Calculated properties

CH3CH2CH2CH* → CH3CH2CH2C* + H* on Ru(10-11) by r2SCAN+rVV10//rev-vdW-DF2 (remark: not checked against measurements) => reaction energy for separately adsorbed reactants and products -1.08 eV
a-HfO2 slab with 6.7 surface OH per nm², reaction GaMe3 → GaMe2* + Me* (GaMe3 = trimethylgallium), 1.19 nm² surface unit cell by HSE06-D3(BJ)//r2SCAN+rVV10 (remark: not checked against measurements; one patch of a glass that a learned potential made) => final-state energy with products adsorbed, relative to reactants at infinite separation -0.90 eV
elementary step Ir(CH2CHCH2)2(CH2CHCH)* → Ir(CH2CHCH2)2* + CH2CHCH* on Si-terminated IrSi(011) (b < a < c setting) by rev-vdW-DF2 (remark: this method puts whole depositions too far uphill) => reaction energy for separately adsorbed reactants and products -0.68 eV
reaction Al(N(CH3)2)(CH3)2* → Al(CH3)2* + N(CH3)2* on Mo(110) by rev-vdW-DF2 (remark: this method puts whole depositions too far uphill) => reaction energy for separately adsorbed reactants and products -0.02 eV
NH* → H* + N* on Ru/Si-terminated CsCl-type RuSi(110) by optB88-vdW//rev-vdW-DF2 (remark: not checked against measurements) => reaction energy for separately adsorbed reactants and products 0.62 eV
HI* → H* + I* on Al/Sc-terminated Al3Sc(111) by r2SCAN+rVV10//rev-vdW-DF2 (remark: not checked against measurements) => reaction energy for separately adsorbed reactants and products -1.99 eV
surface dissociation step CH3CH2CH2CH* + * → CH3CH2CH2C* + H* on Ni/Si-terminated NiSi(111) by rev-vdW-DF2 (remark: not checked against measurements) => reaction energy for separately adsorbed reactants and products 0.04 eV
dissociation of SiCl2OCH(CH2N(CH3)2)(CH3)* into dmap* and SiCl2* on the Ni-terminated δ-Ni2Si(100) surface (axes b < a < c), dmap: 1-dimethylamino-2-propoxide by optB88-vdW//rev-vdW-DF2 (remark: not checked against measurements) => reaction energy for separately adsorbed reactants and products 0.52 eV
P2O5-SiO2 glass with an atomic ratio Si:P of 8:1 (model composition Si32P4O74), reaction P-O + HF → P-F + H-O of one molecule with one P-O bond, single site chosen for a low-energy product: bond length 1.59 Å, P under attack with 4 O neighbors, departing O with 2 P neighbors and a bond angle of 132° by rev-vdW-DF2 on r2SCAN+rVV10 geometries (remark: the same calculation in r2SCAN+rVV10 missed its lab check on reaction energies; the glass is a bond-switching model) => Δ_rE relative to the infinitely separated molecule and glass, negative if exoergic -0.51 eV
organosilicate glass (SiCOH) in porous form (methyl:Si = 2:3, cell formula Si27C18O45H54), reaction Si-CH3 + NH3 → Si-NH2 + CH4 of one molecule with one Si-CH3 bond, at a typical Si–C linkage of 1.84 Å, target Si bonded to 3 O and 1 C, leaving C to 3 H and 1 Si, with Si–C–X angles of 111°, 111° and 112° by PBE0-D3(BJ) on r2SCAN+rVV10 geometries (remark: the same calculation in r2SCAN+rVV10 missed its lab check on reaction energies; the glass is a bond-switching model) => E_products − E_reactants (free molecule and empty glass as reactants, byproduct removed to the gas phase) -0.61 eV
reaction MoH2Cp2* → MoH2(cyclo[CCHCHCHCH])(Cp)* + H* on Si-terminated Mo3Si(110) by RPBE//rev-vdW-DF2 (remark: this method puts whole depositions too far uphill) => reaction energy for separately adsorbed reactants and products -0.96 eV
amorphous Si2N2O, reaction Si-N + NH3 → Si-NH2 + H-N of one molecule with one Si-N bond, at one 1.75 Å bond picked as typical, with the attacked Si bonded to 4 N, and the leaving N to 3 Si at angles of 90° and 151° to the bond by rev-vdW-DF2 on r2SCAN+rVV10 geometries (remark: the same calculation in r2SCAN+rVV10 missed its lab check on reaction energies; a learned potential made the glass) => Δ_rE relative to the infinitely separated molecule and glass, negative if exoergic 2.27 eV
Ta(CH3)3Cl2* → Ta(CH3)3Cl* + Cl* on the N-terminated ε-TaN(10-11) surface by rev-vdW-DF2 (remark: this method puts whole depositions too far uphill) => reaction energy for separately adsorbed reactants and products -1.34 eV
SiC(ads) → C(ads) + Si(ads) on Ir(111) by optB88-vdW//rev-vdW-DF2 (remark: not checked against measurements) => reaction energy for separately adsorbed reactants and products -0.56 eV
Si0.5Ge0.5(100)-2×1 capped with one F per dimer atom, etch step (*Si)GeF3 + *Si-F → *Si + *Si + GeF4(g) (GeF4 leaving, with a neighbour's F; once the site has reacted with 2 F2), Ge site with initial d(Ge–F) = 1.70, 1.74, 1.75 Å and d(Ge–Si) = 2.38 Å, 1.22 nm² supercell by HSE06-D3(BJ)//r2SCAN+rVV10 with a ωB97M-V cluster correction (remark: not checked against measurements; one random arrangement of the alloy; other bonds change too) => reaction energy with the adsorbed products as the final state 2.31 eV
reaction WH2(Cp)* → WH(Cp)* + H* on W(110) by r2SCAN+rVV10//rev-vdW-DF2 (remark: this method puts whole depositions too far uphill) => reaction energy for separately adsorbed reactants and products -0.24 eV